compound; symmetry; case; method; result
GeBiSb3Te7; No. 156; -0.8% uniaxial strain along [1-100]; GLLB-SC; computed direct band gap 0.406 eV
Zn2GeSiN4; P21; -2% uniaxial strain along [100]; DFT-PBE; "first-shell Ge bond distance (max.) 1.870 Å; average Poisson strain 0.491 %"
Pb4SSe2Te; No. 25; -1.5% biaxial strain in the (001) plane; GFN1-xTB (tight binding); "E(ε) − E(0) 3.665 meV per atom; avg. in-plane stress (+ = tension) 0.265 GPa"
InGa3SeS3; P3m1; +1.6% biaxial strain in the (0001) plane; DFT (LDA); volume per atom 23 Å³/atom